DFT results

r2SCAN+rVV10 predicts that the NbOI2 monolayer (NbOI2 structure type) (at +2% strain along the metal-oxygen chain axis with the other axis held, in a form with the cell's two metals shifted opposite ways, on the polar form's lattice) (remark: not checked against measurements) has a relative energy (polar phase set to zero) of 10.46 meV per 8-atom cell.